Rb2CsNbO4 [I-42m] / SevenNet-0+D3(BJ) (machine-learned potential) / bulk modulus B_0: 33 GPa